Calculated properties

formula & space group & case & method & remark & result \\
\hline
KLaAs & Imm2 & pressurized to 4 GPa & PET-MAD-S 1.6 (machine-learned potential) & - & average volume per atom 28.1 A^3/atom \\
Ga$_3$BP$_2$Sb$_2$ & Cm & +1.5% shear deformation between [100] and [010] & WC & - & D(E) averaged from about 0.2 eV below to about 0.2 eV above E$_F$ 0.047 states/eV per atom \\
Pt$_3$PbSb$_2$ & Cmcm & - & r2SCAN & - & formation energy -0.41 eV per atom \\
R-phase BiFeO$_3$ & - & +2% biaxial strain in (11$\bar{2}$0), no Poisson relaxation & HSE06 & - & electron band mass 2.30 m₀ \\
AgAl$_2$Se$_4$ & P$\bar{4}$2m & - & LDA & - & average volume per atom 23.8 A^3/atom \\
Hf$_2$WRu$_3$Si$_3$ & Amm2 & - & r2SCAN & - & D$_{calc}$ 11.47 g/cm^3; avg. NN distance r$_{NN}$ 2.519 angstrom; lattice constant a 3.695 angstrom; unit-cell parameter b 10.95 angstrom; unit-cell parameter c 6.646 angstrom; mean bond length between the Hf site and its 11 nearest neighbours 2.838 angstrom \\
Ni2SiO4 & Fd-3m & -1% uniaxial strain along [111] & rigid-ion Morse (force field) & - & total energy per atom referenced to zero strain 0.885 meV atom⁻¹; stress along the uniaxial loading direction (positive for tension) -2.985 GPa \\
Ti$_2$NbN$_3$ & Immm & -3% isotropic strain within the (010) plane & r2SCAN & - & average volume per atom 9.5 A^3/atom \\
ScInGa$_2$Se$_6$ & Imm2 & - & HSE06 & doubtful: the gap is so narrow that the bands may be inverted & directional harmonic mean hole mass ⟨1/m$_h$*⟩⁻¹ 0.148 m₀ \\
Ti$_4$GeC$_2$P & P$\bar{6}$m2 & - & MS-B86bl & doubtful: it includes the strain energy of another functional's geometry & formation energy -0.96 eV per atom \\
BaSrAl4S8 & C222 & +2% biaxial strain in the (100) plane & r2SCAN & - & average volume per atom 25.6 A^3/atom \\
NiAgIr$_3$ & Cm & - & rev-vdW-DF2 & - & D(E) averaged from about 0.2 eV below to about 0.2 eV above E$_F$ 1.253 states/eV per atom \\